Computed values

r2SCAN+rVV10 predicts that TlAuSe (space group Pnma) (temperature: 750, phases: both) has a V_cryst (AIMD, 750 K) of 28.83 Å^3/atom.